Computed values

| Compound | Symmetry | System | Method | DOS within ~0.4 eV of E_F [states/eV per atom] |
|---|---|---|---|---|
| Pt5In | C2/m | neutral Pt vacancy (site 3 of 3), 36-atom cell | DFT-PBEsol | 0.861 |
| trigonal tantalum disilicide (TaSi2) | P3_212 | palladium dopant on a silicon site, substitution level 1/18 | DFT-PBEsol | 0.308 |